{"formula": "GaIn2As2Sb", "sg": "P-3m1", "case": "Ge_Ga center, 1 in 4", "xc": "MS-B86bl", "average DOS within approximately ±0.4 eV of the Fermi level [states/eV per atom]": 0.467}
{"formula": "GaIn5P4Sb2", "sg": "Cm", "case": "Sb_In (q = 0) center (site 3 of 5), 36-atom cell", "xc": "HSE06 hybrid DFT", "calculated largest gap near EF [eV]": 0.609, "calculated E_LUMO − E_HOMO [eV]": 0.609}
{"formula": "AlMo2W", "sg": "P4_2/mmc", "xc": "r2SCAN meta-GGA", "average DOS within approximately ±0.4 eV of the Fermi level [states/eV per atom]": 0.408}
{"formula": "Cu6Au5Ni", "sg": "Cmmm", "case": "V_Au (q = 0) center (site 3 of 3), 36-atom cell, from the pure elements", "xc": "N12", "remark": "doubtful: it includes the strain energy of another functional's geometry", "defect formation enthalpy ΔHf [eV]": 1.27}
{"formula": "NbTi5HfN7", "sg": "Imm2", "xc": "DFT (PBEsol)", "ΔHf [eV atom⁻¹]": -1.80}
{"formula": "Pd8Pt", "sg": "I4/mmm", "case": "O_i (q = 0) center, 27-atom cell, Pd-rich", "xc": "MACE-MPA-0 (machine-learned potential)", "defect formation enthalpy ΔHf [eV]": 1.18}
{"formula": "AgPd4Ca5", "sg": "P4/mmm", "xc": "r2SCAN+D3(BJ)-ATM", "calculated band-gap energy [eV]": 0.00}
{"formula": "FeBaN3", "sg": "C2/m", "case": "(010) face, 8.9 Å film", "xc": "HSE06 hybrid DFT", "average DOS within approximately ±0.2 eV of the Fermi level [states/eV per atom]": 0.067, "electron spin polarization in an energy window around EF [%]": 99.99, "maximum local spin moment [μB]": 2.421}
{"formula": "calcium pyrotantalate (Ca2Ta2O7)", "sg": "C2/m", "case": "(110) face, 16.3 Å film", "xc": "optB86b-vdW", "calculated direct band gap [eV]": 4.133}
{"formula": "PdWNb6", "sg": "I4/mmm", "case": "(100) face, 4.6 Å film", "xc": "HSE06 hybrid DFT", "remark": "doubtful: it includes the strain energy of another functional's geometry", "surface energy per unit area [J m⁻²]": 2.43}
{"formula": "Sn2Sr3GeF18", "sg": "R32", "xc": "DFT (PBEsol)", "volume [Å³/atom]": 16.4}
{"formula": "MoCu2Se4", "case": "W_Mo center in a sheet, 1 in 4", "xc": "vdW-DF3-opt1", "ionisation energy [eV]": 5.34}
{"formula": "CaNaP", "sg": "F-43m", "case": "(110) face, 4.7 Å film", "xc": "TASK", "calculated direct band gap [eV]": 2.905}
{"formula": "HoPtSb", "sg": "F-43m", "case": "neutral Sb vacancy, 24-atom cell, from the pure elements", "xc": "PET-OMat-S (machine-learned potential)", "defect formation enthalpy ΔHf [eV]": 3.50}
{"formula": "hafnium monoboride (HfB)", "sg": "Cmcm", "case": "(001) face, 11.2 Å film", "xc": "BEEF-vdW", "vacuum work function [eV]": 3.51}
{"formula": "W2Nb2S5Te3", "sg": "Cm", "case": "Cl_S center (site 2 of 5), 1 in 10", "xc": "rVV10", "remark": "doubtful: the cells may differ in a second way, such as a distortion that only some of them made, so their differences needn't come from the stated change", "average DOS within approximately ±0.4 eV of the Fermi level [states/eV per atom]": 0.402}